Computed values

[DFT-r2SCAN] AsPdYb (P6_3/mmc): enthalpy of formation = -1.15 eV/atom